Simulation summary

Calculations on the Mg-Cl pair (Mg on Cu's site and Cl on Cu's site) in Cu (Fm-3m) (108-site supercell, 4.42 Å apart, on lattice sites 4.37 Å apart, sharing 2 host neighbours) with DFT (r2SCAN) yield a change in relaxation volume upon pair formation of 0.5 Å³, a maximum host-atom displacement of 0.10 Å, a net Bader charge of magnesium of 1.53 e, a shortest magnesium-copper distance of 2.56 Å, a displacement of Mg from the ideal lattice site of 0.03 Å and a net Bader charge of chlorine of -0.61 e.